First-principles data

| compound | space group | system | functional | remark | electron affinity (semilocal DFT) [eV] | IE (semilocal DFT) [eV] | lab value |
|---|---|---|---|---|---|---|---|
| NaBa2IO6 (111) | Fm-3m, no. 225 | - | r²SCAN+rVV10 | - | 0.82 | 4.18 | - |
| AlPO4 | P21 | (10-1) surface | r2SCAN meta-GGA | - | 2.24 | 8.45 | - |
| Zn3O(SO4)2 | Cmcm | (001) surface | r2SCAN meta-GGA | from the mean of two faces 0.8 eV apart; about 1.7 eV more on a face of like energy | 3.04 | 7.20 | - |
| GaSbO4 | Cmmm | (010) surface | r²SCAN+rVV10 | - | 6.28 | 8.19 | - |
| Gd3GaO6 | Cmc21 | (110) surface | r2SCAN meta-GGA | - | 1.28 | 5.42 | - |
| perovskite barium stannate (100) | - | - | r2SCAN meta-GGA | from the mean of two faces 2.0 eV apart | 3.44 | 5.00 | BaSnO3 (Pm-3m): electron affinity = 3.91 eV, ionisation energy = 7.01 eV |
| SrAu2O4 (121) | I41/a, no. 88 | - | r²SCAN+rVV10 | about 0.4 eV more on a face of like energy | 4.05 | 6.01 | - |
| Cs3Hg2MnCl9 (10-11) | R-3m, no. 166 | - | r²SCAN+rVV10 | edges about 0.5 eV deeper on a face of like energy | 4.41 | 5.45 | - |
| AgCdAlTe3 | Cm | (010) surface | r²SCAN+rVV10 | - | 4.10 | 5.02 | - |
| InNbO3 (0001) | R-3, no. 148 | - | r²SCAN+rVV10 | - | 3.52 | 4.21 | - |
| zircon-type scandium vanadate (100) | - | - | r²SCAN+rVV10 | - | 5.22 | 8.24 | - |
| Ba2PbB6O12 | R-3c | (0001) surface | r²SCAN+rVV10 | - | 0.48 | 5.03 | - |